TlAlPAs (R3m); MS-PBEl (remark: doubtful: the gap is so narrow that the bands may be inverted); electron effective mass 0.03 mₑ
Ga$_4$Al$_3$P$_3$Sb$_4$ (R3m, rhombohedral), +6.75% shear strain between [0001] and [1-100]; LDA; E(ε) − E(0) 12.29 meV atom⁻¹; shear stress component 2.430 GPa